PBEsol+SOC gives CrFe$_{2}$Pd$_{2}$ intermetallic (I4/mmm) (under an applied pressure of 4.5 GPa) (remark: doubtful: the result may owe much to the strain of another method's geometry) a density of states within about 0.2 eV of the Fermi level of 1.057 states/eV per atom and a largest spin moment on one atom of 2.467 μB. DFT (r2SCAN) predicts that SrIrGe2 (R-3m) (+1.5% biaxial strain in the (0001) plane) has a density of states within about 0.2 eV of the Fermi level of 0.615 states/eV per atom, a mean Fermi velocity of 4.108 10⁵ m/s, an energy relative to the unstrained cell of 6.492 meV/atom and a mean in-plane stress, positive in tension of 3.429 GPa. DFT (r2SCAN) gives tantalum silicide (TaSi) (I4$_{1}$md) a density of states within about 0.2 eV of the Fermi level of 0.785 states/eV per atom and a mean Fermi velocity of 2.480 10⁵ m/s. DFT (PBEsol) predicts that WMoIrRh intermetallic (Pmmm) has a density of states within about 0.2 eV of the Fermi level of 0.493 states/eV per atom, a mean Fermi velocity of 7.055 10⁵ m/s, a shear modulus (Hill average) of 185.8 GPa, a Young's modulus (Hill average) of 469.7 GPa, a Drude plasma energy (mean over directions) of 7.174 eV and a resistivity times mean free path, ρλ (mean over directions) of 7.753 10⁻¹⁶ Ω m². revTPSS gives Mg$_{5}$Y intermetallic (Cmmm) (shear strain of +1.2% between the [001] and [100] directions) a density of states within about 0.2 eV of the Fermi level of 0.588 states/eV per atom, an energy relative to the unstrained cell of 0.363 meV/atom and a shear stress of 0.408 GPa. AM05+SOC predicts that Ta$_{3}$Ru intermetallic (Fm-3m) has a density of states within about 0.2 eV of the Fermi level of 0.544 states/eV per atom and a mean Fermi velocity of 5.270 10⁵ m/s. hybrid DFT (HSE06) predicts that Mo$_{2}$PtAu intermetallic (Cmmm) (fixed Nb$_{2}$PtAu cell) has a density of states within about 0.2 eV of the Fermi level of 0.773 states/eV per atom and a mean Fermi velocity of 3.984 10⁵ m/s. HISS+SOC gives strontium magnesium silicide (SrMg$_{2}$Si$_{2}$) (I4/mmm) a density of states within about 0.2 eV of the Fermi level of 0.154 states/eV per atom.